Calculated properties

PET-MAD-S 1.6 (machine-learned potential) run on Ca₂AsCl in P3m1, (0001) biaxial strain, ε = -1.5% finished: volume = 29 Å³ per atom
SevenNet-l3i5 (machine-learned potential) run on HfV₃O₈ in Pm finished: volume = 18 Å³ per atom